{"formula": "Ba2TiZrO6", "sg": "P4/mmm", "case": "at 3 GPa", "xc": "DFT (PBEsol)", "a [Å]": 4.082, "lattice constant c [Å]": 8.095, "mass density [g cm⁻³]": 6.275, "average nearest-neighbor distance [Å]": 2.163, "smallest first-neighbour distance of barium [Å]": 2.818, "longest Ba bond length in the first coordination shell [Å]": 2.932}
{"formula": "Ag12Sn3Sb", "sg": "Pmm2", "case": "+1.6% uniaxial strain along [001]", "xc": "DFT (r2SCAN)", "a [Å]": 4.787, "cell length b [Å]": 6.013, "lattice constant c [Å]": 10.59, "mass density [g cm⁻³]": 9.651, "average nearest-neighbor distance [Å]": 2.951, "smallest first-neighbour distance of tin [Å]": 2.954}
{"formula": "NbW4C5", "sg": "#187", "xc": "DFT (PBEsol)", "a [Å]": 2.921, "lattice constant c [Å]": 14.20, "mass density [g cm⁻³]": 14.06, "average nearest-neighbor distance [Å]": 2.189}
{"formula": "TiMnGa2", "sg": "#65", "case": "+1.5% biaxial strain in the (001) plane", "xc": "DFT (PBEsol)", "a [Å]": 5.440, "cell length b [Å]": 10.98, "lattice constant c [Å]": 3.821, "mass density [g cm⁻³]": 7.052, "average nearest-neighbor distance [Å]": 2.658, "smallest first-neighbour distance of gallium [Å]": 2.645}
{"formula": "Pd2SeTe", "sg": "#187", "case": "+2% biaxial strain in the (11-20) plane", "xc": "DFT (PBE)", "a [Å]": 4.093, "lattice constant c [Å]": 5.839, "mass density [g cm⁻³]": 8.437, "average nearest-neighbor distance [Å]": 2.719, "smallest first-neighbour distance of palladium [Å]": 2.708, "longest Pd bond length in the first coordination shell [Å]": 2.970}
{"formula": "beryllium", "sg": "#194", "case": "-0.8% biaxial strain in the (0001) plane", "xc": "DFT (PBEsol)", "a [Å]": 2.240, "lattice constant c [Å]": 3.549, "mass density [g cm⁻³]": 1.940, "average nearest-neighbor distance [Å]": 2.196, "smallest first-neighbour distance of beryllium [Å]": 2.196, "longest Be bond length in the first coordination shell [Å]": 2.240, "experiment": "unstrained Be (HCP, P63/mmc): density 1.85 g/cm³ (298 K); unstrained Be (hcp, P63/mmc): a = 2.285, c = 3.581 Å (291 K)"}
{"formula": "Cs2Sn2Br3I3", "sg": "#65", "xc": "DFT (PBEsol)", "a [Å]": 11.96, "cell length b [Å]": 12.35, "lattice constant c [Å]": 5.735, "mass density [g cm⁻³]": 4.405, "average nearest-neighbor distance [Å]": 3.132, "smallest first-neighbour distance of cesium [Å]": 3.833}
{"formula": "Ga8Se7S", "sg": "#156", "case": "at 1 GPa", "xc": "PBE+D3(BJ)", "a [Å]": 3.738, "lattice constant c [Å]": 31.01, "mass density [g cm⁻³]": 5.056, "average nearest-neighbor distance [Å]": 2.445, "smallest first-neighbour distance of gallium [Å]": 2.390, "longest Ga bond length in the first coordination shell [Å]": 2.469}
{"formula": "CaZrCd4Sb4", "sg": "#10", "case": "-1% biaxial strain in the (001) plane", "xc": "DFT (PBEsol)", "a [Å]": 6.929, "cell length b [Å]": 5.006, "lattice constant c [Å]": 7.542, "mass density [g cm⁻³]": 6.782, "average nearest-neighbor distance [Å]": 2.917, "smallest first-neighbour distance of cadmium [Å]": 2.871}
{"formula": "MgZnSiO4", "sg": "#12", "case": "-2% uniaxial strain along [010]", "xc": "DFT (r2SCAN)", "a [Å]": 10.42, "cell length b [Å]": 5.825, "lattice constant c [Å]": 4.814, "mass density [g cm⁻³]": 4.133, "average nearest-neighbor distance [Å]": 1.765, "smallest first-neighbour distance of oxygen [Å]": 1.616}
{"formula": "BaMg14Ga", "sg": "#38", "xc": "DFT-LDA", "a [Å]": 10.17, "cell length b [Å]": 6.299, "lattice constant c [Å]": 11.59, "mass density [g cm⁻³]": 2.449, "average nearest-neighbor distance [Å]": 3.022, "smallest first-neighbour distance of magnesium [Å]": 2.818}
{"formula": "YAlO3", "sg": "R-3c", "case": "-1.2% uniaxial strain along [0001]", "xc": "DFT (PBEsol)", "a [Å]": 5.268, "lattice constant c [Å]": 12.45, "mass density [g cm⁻³]": 5.459, "average nearest-neighbor distance [Å]": 1.954, "smallest first-neighbour distance of aluminum [Å]": 1.884, "longest Al bond length in the first coordination shell [Å]": 1.884, "experiment": "unstrained YAlO3 (perovskite, Pnma): density 5.35 g/cm³ (from unit-cell volume)"}
{"formula": "rhombohedral lanthanum gallate", "xc": "DFT (PBEsol)", "a [Å]": 5.526, "lattice constant c [Å]": 13.27, "mass density [g cm⁻³]": 7.283, "average nearest-neighbor distance [Å]": 2.060, "smallest first-neighbour distance of lanthanum [Å]": 2.397, "longest La bond length in the first coordination shell [Å]": 2.397, "experiment": "a = 5.579, c = 13.54 Å (high-temperature, LaAlO3 type, high-temperature phase, hexagonal axes); LaGaO3 (perovskite, Pnma): density 7.208 g/cm³ (from unit-cell volume)"}
{"formula": "CdHg3Se2Te2", "sg": "Pm", "case": "-2.4% biaxial strain in the (001) plane", "xc": "DFT (PBEsol)", "a [Å]": 7.553, "cell length b [Å]": 4.369, "lattice constant c [Å]": 7.868, "mass density [g cm⁻³]": 7.608, "average nearest-neighbor distance [Å]": 2.673, "smallest first-neighbour distance of tellurium [Å]": 2.759}
{"formula": "Si6GeC5", "sg": "#157", "xc": "DFT (r2SCAN)", "a [Å]": 5.556, "lattice constant c [Å]": 5.276, "mass density [g cm⁻³]": 3.546, "average nearest-neighbor distance [Å]": 1.938, "smallest first-neighbour distance of silicon [Å]": 1.877, "longest Si bond length in the first coordination shell [Å]": 1.973}
{"formula": "Mg2Hg3Zn3S8", "sg": "P3m1", "case": "-1% biaxial strain in the (0001) plane", "xc": "DFT (PBE)", "a [Å]": 3.992, "lattice constant c [Å]": 26.75, "mass density [g cm⁻³]": 4.960, "average nearest-neighbor distance [Å]": 2.432, "smallest first-neighbour distance of zinc [Å]": 2.348, "longest Zn bond length in the first coordination shell [Å]": 2.423}
{"formula": "TiWO5", "sg": "Pm", "case": "at 7.5 GPa", "xc": "DFT (PBEsol)", "a [Å]": 6.058, "cell length b [Å]": 3.671, "lattice constant c [Å]": 7.155, "mass density [g cm⁻³]": 6.511, "average nearest-neighbor distance [Å]": 1.851, "smallest first-neighbour distance of tungsten [Å]": 1.777}
{"formula": "Y2Sc3N5", "sg": "#12", "case": "+3% biaxial strain in the (100) plane", "xc": "DFT (r2SCAN)", "a [Å]": 10.95, "cell length b [Å]": 3.408, "lattice constant c [Å]": 8.361, "mass density [g cm⁻³]": 4.745, "average nearest-neighbor distance [Å]": 2.258, "smallest first-neighbour distance of nitrogen [Å]": 2.179}
{"formula": "MgNiTi2O6", "sg": "#146", "case": "at 2.5 GPa", "xc": "DFT (PBEsol)", "a [Å]": 5.001, "lattice constant c [Å]": 13.67, "mass density [g cm⁻³]": 4.623, "average nearest-neighbor distance [Å]": 1.895, "smallest first-neighbour distance of titanium [Å]": 1.862, "longest Ti bond length in the first coordination shell [Å]": 2.089}
{"formula": "Sr3Ti2SnO9", "sg": "#123", "xc": "DFT (PBEsol)", "a [Å]": 3.959, "lattice constant c [Å]": 11.84, "mass density [g cm⁻³]": 5.560, "average nearest-neighbor distance [Å]": 2.116}
{"formula": "PbSiC2", "sg": "#160", "xc": "DFT (PBEsol)", "a [Å]": 3.388, "lattice constant c [Å]": 16.87, "mass density [g cm⁻³]": 7.702, "average nearest-neighbor distance [Å]": 1.969}
{"formula": "Bi5AsSe3Te3", "sg": "P3m1", "xc": "PBE+D3(BJ)", "a [Å]": 4.242, "lattice constant c [Å]": 22.93, "mass density [g cm⁻³]": 8.082, "average nearest-neighbor distance [Å]": 2.964}
{"formula": "lanthanum scandate", "sg": "#156", "xc": "DFT (r2SCAN)", "a [Å]": 3.697, "lattice constant c [Å]": 5.865, "mass density [g cm⁻³]": 5.545, "average nearest-neighbor distance [Å]": 2.195, "smallest first-neighbour distance of scandium [Å]": 2.001, "longest Sc bond length in the first coordination shell [Å]": 2.145, "experiment": "LaScO3 (perovskite, Pnma): density 5.786 g/cm³ (from unit-cell volume)"}
{"formula": "3C-silicon carbide", "xc": "DFT (PBE)", "a [Å]": 4.379, "mass density [g cm⁻³]": 3.171, "average nearest-neighbor distance [Å]": 1.896, "smallest first-neighbour distance of carbon [Å]": 1.896, "longest C bond length in the first coordination shell [Å]": 1.896, "experiment": "a = 4.36 Å (3C, 300 K), density 3.217 g/cm³ (β, zincblende, x-ray)"}